First-principles data

| compound | symmetry | system | method | remark | result |
|---|---|---|---|---|---|
| gold nickel telluride AuNi₅Te₈ | I4̄m2 | Pt on the Ni site (4-fold site), 1 in 10 | HSE | - | substitution energy -0.5 eV |
| Ta3Mo | C2/m | - | EAM (force field) | - | mean atomic volume 17 Å³ per atom |
| niobium palladium sulfide Nb₂PdS₆ | C2/m | - | optB88-vdW | doubtful: it includes the strain energy of another functional's geometry | ΔE_f -1.0 eV atom⁻¹ |
| D019 Co₃Pt | - | neutral C in an interstitial position, 24-atom cell | r²SCAN | - | DOS within ~0.4 eV of E_F 0.723 states/eV per atom; DOS spin polarization near E_F -62.59 %; net spin magnetization integrated over the cell 34.35 μ_B; largest on-site spin moment 1.992 μ_B |
| CaBiSe2F | P4/nmm | - | r2SCAN+D3(BJ) | - | cell parameter a 4.031 angstrom; cell parameter along the c axis 14.46 angstrom; ρ 6.019 g/cm^3; mean distance to the closest neighbouring atom 2.589 angstrom; mean nearest-neighbour (NN) distance of bismuth for a coordination number of 5 2.856 angstrom |
| Ag₉Cu intermetallic | P4/m | (110) surface, 4.5 Å film | SCAN+rVV10 | - | calculated E_g 0.0 eV |
| CrOCl | - | sheet | LAK | - | ionization potential (IP) 6.7 eV |
| InAl₂NAs₂ | - | (112̄0) thin film, about 8 Å thick (on the ordered crystal's own axes), with P for the outermost As | TASK | - | EA 3.8 eV |
| lanthanum yttrium antimonide La₂YSb₂ | P4/mbm | neutral vacant La site, 30-atom cell, from the pure elements | GGA-PBEsol | - | defect formation energy 2.4 eV |
| sodium tantalum vanadium selenide Na₂TaVSe₄ | P6̄m2 | I on the Se site (3-fold site), 1 in 16 | LC-ωPBE | - | largest on-site spin moment 2.366 μ_B |
| Ru2PtCuAl2 | Cmmm | - | BLYP | - | calculated E_g 0.0 eV |
| CaPdCuGa intermetallic | R3m | (112̄0) surface, 8.6 Å film | GGA-PBEsol | doubtful | DOS within ~0.2 eV of E_F 0.480 states/eV per atom |
| Mg₃Sc₄Rh intermetallic | P4/mmm | - | LDA | doubtful: a missing or small moment may come from starting with too little spin, or none | largest on-site spin moment 0.001 μ_B |
| Ta3Bi2S6 | P63/mcm | Fe substituting for Bi, 1 in 8 | HSE | - | largest on-site spin moment 2.574 μ_B |
| ZnInNO | Pmc21 | Cd substituting for In, 1 in 8 | LDA | doubtful | net spin magnetization integrated over the cell 0.000 μ_B; largest on-site spin moment 0.000 μ_B |
| Cs₂LiPO₄ | Cmc2₁ | neutral H in an interstitial position, 32-atom cell | r2SCAN+rVV10 | doubtful: the cell's symmetry or starting geometry may have kept it from a lower structure | largest on-site spin moment 0.064 μ_B |
| SrLa₂Sn₂ intermetallic | P4/mbm | (100) surface, 4.5 Å film | r2SCAN+SOC | - | DOS within ~0.2 eV of E_F 1.010 states/eV per atom |
| Pb₃S₂Se | Immm | (001) surface, 12.7 Å film | HSE | - | mean distance to the closest neighbouring atom 2.782 angstrom; geometric slab thickness excluding atomic radii 11.02 angstrom; shortest interatomic distance 2.753 angstrom |
| Co5Pt2Pd | R3m | - | PET-OMat-S (machine-learned potential) | - | bulk modulus K 191 GPa |
| BaFeTeO6 | P312 | - | MACE-MPA-0 (machine-learned potential) | - | bulk modulus K 65 GPa |
| HfZr₃Ni₄Ga₂Sb₂ | C2 | - | r²SCAN | doubtful | electron effective mass m* 0.61 m_e |
| barium cobalt silicide BaCoSi₂ | Pmmn | (100) surface, 5.8 Å film | r²SCAN | - | DOS within ~0.2 eV of E_F 0.746 states/eV per atom |
| BaSr₄Ca intermetallic | Amm2 | - | GGA-PBEsol | - | DOS within ~0.4 eV of E_F 1.553 states/eV per atom; shear modulus (VRH average) 6.91 GPa; VRH-averaged elastic modulus E 17.42 GPa; maximum phonon frequency at Γ (simulation cell) 109.0 1/cm; ΔE_mix vs. P6̄2m Ba₅Ca and P6̄2m Sr₅Ca 3.003 meV per atom; Voigt-Reuss-Hill Poisson ratio ν_VRH 0.261 |
| C15 PuRh₂ | - | neutral vacant Pu site, 24-atom cell | r²SCAN | - | DOS within ~0.4 eV of E_F 1.520 states/eV per atom; DOS spin polarization near E_F 71.23 %; net spin magnetization integrated over the cell 31.46 μ_B; largest on-site spin moment 5.033 μ_B |